WC run on tetragonal B2AsSb (space group P-4m2, tetragonal) finished: volume = 16.1 Å³ per atom
PBEsol run on Pt2Cu3 (space group R-3m), -2.4% biaxial strain in the (0001) plane finished: volume = 12.7 Å³ per atom